Simulation summary

r²SCAN gives Tm2YSiO5N (Cmc21) a shear modulus G of 73 GPa and a modulus of elasticity of 191 GPa.